First-principles data

| crystal | method | remark | result |
|---|---|---|---|
| non-crystalline Ge–As–Te (44 at.% Ge, 6 at.% As and 50 at.% Te) | r2SCAN+rVV10 | a learned potential made the glass | ρ 5.475 g cm⁻³; tensile modulus 27.6 GPa; mean coordination number 2.98; mean nearest-neighbour bond distance 2.678 Å; energy of formation ΔEf 0.0669 eV/atom |
| non-crystalline LaNbOx (La:Nb = 51:49) | r2SCAN+rVV10 | a learned potential made the glass | ρ 5.559 g cm⁻³; tensile modulus 75.4 GPa; average cation coordination 6.59; mean nearest-neighbour bond distance 2.279 Å; energy of formation ΔEf -3.37 eV/atom |